Calculated properties

## RbBS3 [P2_1/c, No. 14]
r2SCAN + spin-orbit coupling results
r²SCAN energy gap with spin-orbit interaction: 2.67 eV

## AcCoPaO5 [C2/c, No. 15]
r2SCAN+U results
electron mass parallel to the c-axis: 7.1 m₀
me*[010]: 17 m₀
electron effective mass perpendicular to the bc plane: 29 m₀